Computed values

(Li, F)-codoped rock-salt MgO (1 Li replacing Mg, 1 F replacing O, 16 formula units), space group I4mm, lowest-energy configuration sampled, fully relaxed at zero pressure / r2SCAN+rVV10 (remark: not checked against measurements) / calculated energy band gap 5.61 eV
wurtzite GaN with Cr on 25% of the cation sites, stress-free, one quasi-random Ga36Cr12N48 cell / HSE06 on r2SCAN+rVV10 geometries (remark: this method missed its lab check; a structure has almost no gap, so the k-mesh may be too coarse) / calculated energy band gap (counting any defect levels) 1.00 eV
Er-doped polar orthorhombic Hf0.5Zr0.5O2 (Pca2₁) with Er on 6.25% of cation sites and charge-compensating vacancies on 1.56% of O sites, biaxially strained (+2%) (111) film, single Hf15Zr15Er2O63 SQS, coherent polarization reversal through the tetragonal structure / HSE06 on r2SCAN+rVV10 geometries (remark: 4f levels left out) / calculated energy band gap (at the transition state) 5.18 eV
bilayer of GaSe-type Ga2SSe (S-Ga-Ga-Se from the bottom) on H-MoTe2 in AbA BccB stacking, stacking sequence read from the bottom up, capital letters denote anions, lattice-matched by strain / HSE06 on r2SCAN+rVV10 geometries (remark: not checked against measurements) / calculated energy band gap 1.35 eV
monoclinic P21/c ZrO2 with 12.5% cation-site Sc doping and 3.12% of O sites vacant for charge compensation, in-plane cell vectors of the polar phase's (001) plane scaled by +2% biaxial strain, own orientation of lowest energy, one special quasi-random Zr28Sc4O62 cell / HSE06 on r2SCAN+rVV10 geometries (remark: not checked against measurements) / calculated energy band gap (counting any defect levels) 4.92 eV
polar orthorhombic Hf0.5Zr0.5O2 (space group 29) with a cation-site Ce fraction of 12.5%, (001)-oriented film at -2% biaxial strain, single Hf14Zr14Ce4O64 special quasirandom structure, lowest unconstrained polarization-switching path found for 32 formula units / HSE06 on r2SCAN+rVV10 geometries / calculated energy band gap (at the transition state) 4.03 eV
polar o-HfO2 co-doped on the cation sublattice with Si (3.12%) and Ti (3.12%), unstressed, one Hf30SiTiO64 SQS, uniform polarization inversion, SA-type oxygen displacement across the cation planes, Pbcm structure on the path / HSE06 on r2SCAN+rVV10 geometries / calculated energy band gap (at the transition state) 4.61 eV
(K,Ta)-substituted perovskite BaTiO3 with 1 K_Ba and 1 Ta_Ti in a 8-f.u. cell, single stress-free SQS cell, Cm / PBEsol (remark: not checked against measurements) / calculated energy band gap 2.22 eV
polar o-phase of ZrO2 (Pca2₁), (101)-oriented film under +1% epitaxial (biaxial) strain, coherent polarization switching through the tetragonal phase / HSE06 on r2SCAN+rVV10 geometries / calculated energy band gap (at the transition state) 5.76 eV
zinc blende Al0.75Sc0.25N with C on 4.17% of the anion sites and O on 4.17% of the anion sites, stress-free, one quasi-random Al36Sc12C2N44O2 cell / HSE06 on r2SCAN+rVV10 geometries (remark: this method missed its lab check) / calculated energy band gap (counting any defect levels) 3.11 eV
ZnS, layered hexagonal, buckling suppressed by constraint, Mg dopant on 8.33% of cation sites, no applied stress, one SQS realization with cell contents Zn44Mg4S48 / r2SCAN+rVV10 (remark: the same calculation in HSE06 missed its lab check) / calculated energy band gap (counting any defect levels) 1.99 eV
non-polar orthorhombic HfO2 (space group Pbcn) co-doped with 6.25 cat.% La and 6.25 cat.% Ta, in-plane cell vectors of the polar phase's (001) plane scaled by -2% biaxial strain, own orientation of lowest energy, one special quasi-random Hf28La2Ta2O64 cell / HSE06 on r2SCAN+rVV10 geometries (remark: not checked against measurements) / calculated energy band gap (counting any defect levels) 5.78 eV
tetragonal (P42/nmc) ZrO2 with Sc on 3.12% of the cation sites and V on 3.12% of the cation sites, stress-free, one quasi-random Zr30ScVO64 cell / PBEsol (remark: not checked against measurements) / calculated energy band gap (counting any defect levels) 2.61 eV
tetragonal (P42/nmc) ZrO2 with Al on 12.5% of the cation sites and compensating vacancies on 3.12% of the O sites, with the dopants clustered on neighbouring sites, stress-free, Zr28Al4O62 cell / HSE06 on r2SCAN+rVV10 geometries (remark: not checked against measurements) / calculated energy band gap (counting any defect levels) 5.30 eV
wz-ZnO with a cation-site Cd concentration of 8.33%, -1% biaxially strained (0001) film, disorder represented by a single Zn44Cd4O48 SQS, concerted polarization flip through the flat-layered hexagonal structure / HSE06 on r2SCAN+rVV10 geometries / calculated energy band gap (at the transition state) 2.71 eV
In-doped polar orthorhombic ZrO2 (Pca2₁) with In on 6.25% of cation sites and charge-compensating vacancies on 1.56% of O sites, in-plane cell vectors of the polar phase's (111) plane scaled by -2% biaxial strain, own orientation of lowest energy, one special quasi-random Zr30In2O63 cell / HSE06 on r2SCAN+rVV10 geometries (remark: not checked against measurements) / calculated energy band gap (counting any defect levels) 4.96 eV
tetragonal (P42/nmc) HfO2 with Y on 6.25% of the cation sites, Gd on 6.25% of the cation sites and compensating vacancies on 3.12% of the O sites, stress-free, one quasi-random Hf28Y2Gd2O62 cell / HSE06 on r2SCAN+rVV10 geometries (remark: not checked against measurements; the tetragonal cell is distorted, and is tetragonal only on average; 4f levels left out) / calculated energy band gap (counting any defect levels) 6.05 eV
In-La co-doped wurtzite AlN with 4.17% In and 4.17% La on the cation sites, no applied stress, one SQS realization with cell contents Al44In2La2N48 / HSE06 on r2SCAN+rVV10 geometries (remark: this method missed its lab check) / calculated energy band gap (counting any defect levels) 4.37 eV
wurtzite AlN with Ca on 8.33% of the cation sites and Ti on 8.33% of the cation sites, (0001) film at 0% biaxial strain, one quasi-random Al40Ca4Ti4N48 cell, lowest unconstrained path found for polarization reversal in 48 formula units / HSE06 on r2SCAN+rVV10 geometries / calculated energy band gap (at the transition state) 2.94 eV
polar o-ZrO2 co-doped on the cation sublattice with Ge (3.12%) and Sn (3.12%), fully relaxed, one Zr30GeSnO64 SQS, uniform switching through the tetragonal P4_2/nmc structure / HSE06 on r2SCAN+rVV10 geometries / calculated energy band gap (at the transition state) 5.42 eV
polar orthorhombic (Pca21) HfO2 with Gd on 6.25% of the cation sites and F on 3.12% of the anion sites, stress-free, one quasi-random Hf30Gd2O62F2 cell, uniform polarization reversal with the polar and spacer layers swapping roles / HSE06 on r2SCAN+rVV10 geometries (remark: another path to the same state is lower; 4f levels left out) / calculated energy band gap (at the transition state) 6.68 eV
monoclinic (P21/c) ZrO2 with Nb on 6.25% of the cation sites and N on 3.12% of the anion sites, stress-free, one quasi-random Zr30Nb2O62N2 cell / LDA (remark: not checked against measurements) / calculated energy band gap (counting any defect levels) 3.05 eV
layered perovskite Sr4Ti3O10 (Ruddlesden-Popper type) with Ba occupying 4 of the Sr sites in every 2 formula units, lowest-energy configuration found, zero stress, space group Fmm2 / HSE06 on r2SCAN+rVV10 geometries (remark: not checked against measurements) / calculated energy band gap 3.41 eV
bilayer of HfSSe (S-Hf-Se from the bottom) on ZrS2 in AbC AcB stacking, stacking sequence read from the bottom up, capital letters denote anions, lattice-matched by strain / HSE06 on r2SCAN+rVV10 geometries (remark: not checked against measurements) / calculated energy band gap 1.26 eV